Calculated properties

YSbS (P4/nmm)
functional: DFT-r2SCAN
electric field gradient V_zz at Y: -2.91 ×10²¹ V/m²
Y-site field-gradient asymmetry parameter: 0.00
electric field gradient V_zz at Sb: -36.3 ×10²¹ V/m²
Sb-site field-gradient asymmetry parameter: 0.00
abs(C_Q) for Sb: 476 MHz
highest Sb NQR frequency: 143 MHz

(NH₃OH)C₃H₂O₂N₉ (No. 1)
functional: r²SCAN with spin–orbit coupling
r2SCAN-calculated gap including spin-orbit effects: 1.34 eV